DFT results

In4NPAs2 (P3m1, no. 156)
functional: GFN1-xTB (tight binding)
lowest optical phonon at the zone centre (negative if imaginary): 16.84 cm⁻¹

Cu3Ir4Ge2 (P-3m1), on the lattice of Cu3Co4Ge2
functional: PBEsol
lowest optical phonon at the zone centre (negative if imaginary): 105.4 cm⁻¹